Experimentally, unstrained LiNiO2 (R-3m) has a density of 4.78 g/cm³. Experimentally, unstrained LiNiO2 (α-NaFeO2 type, R-3m) has a = 2.878, c = 14.19 Å. Within PBEsol, rhombohedral LiNiO$_2$ (ε$_{biax}$ = -1.6% in the (0001) plane) is found to have a unit cell dimension a of 2.812 Å, a lattice parameter c of 14.15 Å, a calculated density of 5.019 g cm⁻³, a nearest-neighbor distance averaged over all atoms of 1.972 Å, a shortest Ni–neighbor distance in the first coordination shell of 1.936 Å and a distance from Ni to its farthest first-shell neighbor of 1.936 Å.
Within PBEsol, Al$_4$PAsSb$_2$ (Cm) (ε$_{biax}$ = +2% in the (100) plane) is found to have a unit cell dimension a of 13.68 Å, a cell parameter along the b axis of 4.231 Å, a lattice parameter c of 7.325 Å, a calculated density of 3.642 g cm⁻³, a nearest-neighbor distance averaged over all atoms of 2.490 Å and a shortest As–neighbor distance in the first coordination shell of 2.464 Å.